First-principles data

At the one-shot HSE06 on r2SCAN+rVV10 orbitals and geometries level, a freestanding ZrO2 membrane with (101) faces and 4 cation layers, derived from the polar oIII polymorph (Pca2_1) (polar along c, 1×2 lateral cell, O²⁻ excess on the positive face and equal deficit on the negative face, each 1 per 74 Å²) (remark: not checked against measurements; it may have no barrier to the lower form; only metastable; the k-mesh can miss a band edge) shows an electron affinity (from the bulk band edge, polarization's positive face) of 1.99 eV and an electron affinity (from the bulk band edge, polarization's negative face) of 2.02 eV. According to r2SCAN+rVV10, an M-phase (P21/c) Hf0.5Zr0.5O2 (010) film with 6 layers of metal ions and vacuum on both sides (alternating Hf/Zr planes, under -1.5% in-plane biaxial strain, no adsorbates) (remark: not checked against measurements; the k-mesh can miss a band edge) has an electron affinity (from the bulk band edge, face with the higher vacuum level) of 3.92 eV and an electron affinity (from the bulk band edge, face with the lower vacuum level) of 3.89 eV. According to one-shot HSE06 on r2SCAN+rVV10 orbitals and geometries, a freestanding HfO2 membrane with (010) faces and 5 cation layers, derived from the centrosymmetric Pbcn polymorph (indexing cell: 4.9 × 5.7 × 5.2 Å, adsorbates: none) (remark: not checked against measurements; the k-mesh can miss a band edge) has an electron affinity (from the bulk band edge, mean of both faces) of 1.98 eV. According to r2SCAN+rVV10, free-standing α-Al2O3 in the corundum structure (R-3c, (0001) slab, thickness = 8 cation layers) (Miller indices referred to a 4.8 × 4.8 × 13.0 Å cell, 3 H2O adsorbed per 20 Å² surface cell on each side) (remark: not checked against measurements; sensitive to the arrangement of H; the k-mesh can miss a band edge) has an electron affinity (from the bulk band edge, mean of both faces) of -1.48 eV. At the HSE06 on r2SCAN+rVV10 geometries level, the 6-cation-layer unsupported (112) slab of anatase TiO2 (space group I41/amd) (4 H2O adsorbed on each surface per 29 Å² cell) (remark: not checked against measurements; some molecules are loosely bound and turn easily; sensitive to the arrangement of H; the k-mesh can miss a band edge) shows an electron affinity (from the bulk band edge, mean of both faces) of 4.39 eV.